| formula | case | theory | remark | result |
|---|---|---|---|---|
| InTi gate on a-HfO2 | - | r²SCAN | a learned potential made the glass | vacuum work function of the separated metal slab 3.670 eV; unrelaxed W_ad 1.809 J/m2 |
| LaAlO3/CaSn0.25Ti0.75O3 on LaAlO3(001) | - | a dielectric-dependent hybrid + SOC | this method failed a lab check: barrier for electrons | barrier height for electrons going from LaAlO3 to CaSn0.25Ti0.75O3 -1.366 eV |
| Ti3Tl gate on a-SiO2 | - | r2SCAN with HSE06 band edges | a learned potential made the glass; doubtful | Schottky barrier to the valence band 5.116 eV |
| cubic LaH2(111) on trigonal Pd3P2S8(0001) | - | r2SCAN+rVV10 | this method failed a lab check: work of separation | work of separation 0.64 J/m2 |
| VRh3 on ZnO(0001) | - | r2SCAN with HSE06 band edges | this method failed its lab check | Schottky barrier to the conduction band -1.15 eV; Schottky barrier to the valence band 3.65 eV |
| monoclinic V2O5(001) grown on monoclinic NdCuS2(001) | - | r2SCAN+rVV10 with HSE06 band edges | 4f levels left out | barrier height for holes going from V2O5 to NdCuS2 -1.95 eV; barrier height for electrons going from NdCuS2 to V2O5 -1.19 eV |
| Zn0.875Mg0.125S0.6875Te0.3125/AlAs heterostructure, strained to Ge (110) | - | HSE06 + SOC | - | barrier height for holes going from Zn0.875Mg0.125S0.6875Te0.3125 to AlAs -0.234 eV; calculated energy gap of Zn0.875Mg0.125S0.6875Te0.3125 2.060 eV; calculated energy gap of AlAs 1.967 eV |
| a-Hf0.7Ga0.3O1.35N0.34/4H-SiC stack | - | r²SCAN | a learned potential made the glass | density of the insulating layer 8.150 g cm⁻³; high-frequency dielectric constant of the insulator 4.391 |
| tetragonal Sr2Nb5O9(001) on NaCl-type LaBi(100) | - | r2SCAN+rVV10 | - | work of separation 0.99 J/m2; closest atomic contact across the interface 2.67 Å; V_CPD -0.71 eV |
| Sn0.125Ge0.875/Cd0.1875Zn0.8125Se heterostructure, strained to ZnSe0.8125Te0.1875 (110) | - | HSE06 + SOC | this method failed a lab check: barrier for electrons | barrier height for electrons going from Sn0.125Ge0.875 to Cd0.1875Zn0.8125Se 0.090 eV |
| cubic SrF2(110) grown on sulvanite-type Cu3TaTe4(110) | - | r2SCAN+rVV10 with HSE06 band edges | - | barrier height for holes going from SrF2 to Cu3TaTe4 -4.58 eV; barrier height for electrons going from Cu3TaTe4 to SrF2 2.86 eV |
| amorphous Mg0.6P0.4O1.6 on monolayer WS2 | - | r2SCAN with hybrid band edges | a learned potential made the glass; this method failed its lab check | barrier height for electrons going from WS2 to Mg0.6P0.4O1.6 3.251 eV; barrier height for holes going from WS2 to Mg0.6P0.4O1.6 3.06 eV |
| tetragonal TaO2(100)/orthorhombic Si2CN4(100) Schottky contact | - | r2SCAN+rVV10 with HSE06 band edges | this method failed a lab check: a barrier's change between two metals on one substrate | Schottky barrier to the conduction band 3.22 eV; Schottky barrier to the valence band 2.55 eV |
| crystalline Cu3Al gate on a-ZrO2 | - | r²SCAN | a learned potential made the glass; this method failed its lab check | EWF 3.843 eV |
| Cd(0001)/N-terminated Ti3AlN(001) (antiperovskite type) | - | r2SCAN+rVV10 | - | work of separation 1.32 J/m2; effective work of adhesion min(W_sep, 2γ_metal) 0.92 J/m2; Young–Dupré contact angle 0 deg; separation between the metal and substrate slabs 2.45 Å |
| fluorite-type PrH2(111) on ε-GaSe(0001) | - | r2SCAN+rVV10 | this method failed a lab check: work of separation | work of separation 0.57 J/m2 |
| Sn(100)/Ga2O3(100) (β-gallia structure) | - | r2SCAN+rVV10 with HSE06 band edges | - | Schottky barrier to the conduction band 0.49 eV |
| P in place of Si at the interface of TaSi2(10-10) on Si(001) | 1.12×10¹⁴ per cm² | r²SCAN | the contact is strongly strained; the reference site may not be converged; an idealized interface; this method failed its lab check | segregation energy from bulk Si -0.95 eV; interface segregation energy with respect to a bulk-like site in TaSi2 -0.54 eV; relative solute energy in bulk TaSi2 (solute in bulk Si taken as zero) -0.41 eV |
| R-3m Bi2Se3(0001) on Cmc21 Ag2GeS3(100) | - | r2SCAN+rVV10 with HSE06 band edges | - | barrier height for holes going from Bi2Se3 to Ag2GeS3 0.19 eV |
| type-B NiSi2 contact on Si(111), NiSi2(111)∥Si(111), with Bi dopant atoms on interfacial Si sites | incorporated dose: 1.95x10^14 at/cm2 | HSE | a nearly equal site gives another shift; an idealized interface; the same calculation in r2SCAN failed its lab check | segregation energy from bulk Si -0.73 eV; interface segregation energy with respect to a bulk-like site in NiSi2 -1.74 eV; relative solute energy in bulk NiSi2 (solute in bulk Si taken as zero) 1.01 eV; ΔΦ_Bn (doped − undoped) -0.41 eV |
| MnPS4 (2L) | - | r2SCAN+rVV10 | this method failed a lab check: work of separation | work of separation 0.251 J/m2 |
| trigonal Co2AlSi2(0001) on rhombohedral PdCoO2(01-12) | - | r2SCAN+rVV10 | - | work of separation 2.10 J/m2; closest atomic contact across the interface 1.70 Å; V_CPD 0.05 eV |
| bilayer with W0.25Mo0.75Se2 on top of MoSe2 | - | r2SCAN+rVV10 with HSE06 band edges | - | barrier height for electrons going from MoSe2 to W0.25Mo0.75Se2 0.084 eV |
| SrZrO3/Ba0.5Sr0.5Zr0.5Sn0.5O3 on SrZrO3(001) | - | a dielectric-dependent hybrid + SOC | - | barrier height for holes going from SrZrO3 to Ba0.5Sr0.5Zr0.5Sn0.5O3 0.062 eV; calculated energy gap of SrZrO3 5.925 eV; calculated energy gap of Ba0.5Sr0.5Zr0.5Sn0.5O3 6.611 eV |
| Pt(111)/Al2SiO5(101) (andalusite type) | - | r2SCAN+rVV10 | - | separation between the metal and substrate slabs 1.79 Å |
| amorphous Zr0.9Al0.1O1.67N0.19 on GaN | - | r2SCAN with hybrid band edges | a learned potential made the glass | barrier height for holes going from GaN to Zr0.9Al0.1O1.67N0.19 0.562 eV |
| cubic Co2MnSi(110) on hexagonal Si3N4(10-10) | - | r2SCAN+rVV10 | this method failed a lab check: work of separation | work of separation 2.63 J/m2 |
| fcc Au(111)/trigonal BaSb2O6(10-11) Schottky contact | - | r2SCAN+rVV10 with HSE06 band edges | this method failed a lab check: a barrier's change between two metals on one substrate | Schottky barrier to the conduction band 1.49 eV; Schottky barrier to the valence band 3.38 eV |
| BeNb gate on a-Al2O3 | - | r2SCAN with HSE06 band edges | a learned potential made the glass; doubtful | Schottky barrier to the valence band 4.547 eV |
| c-BN(001) with a Zr2Si overlayer | - | r2SCAN with HSE06 band edges | this method failed its lab check | Schottky barrier to the conduction band 2.92 eV; Schottky barrier to the valence band 2.86 eV |
| ReSi on Si(001), with segregated C | - | r2SCAN with HSE06 band edges | this method failed its lab check | Schottky barrier to the conduction band 0.69 eV; Schottky barrier to the valence band 0.42 eV |
| trigonal La2O2S(0001) on orthorhombic Si2N2O(110) | - | r2SCAN+rVV10 | - | work of separation 2.44 J/m2; closest atomic contact across the interface 1.64 Å; interface dipole -2.11 eV |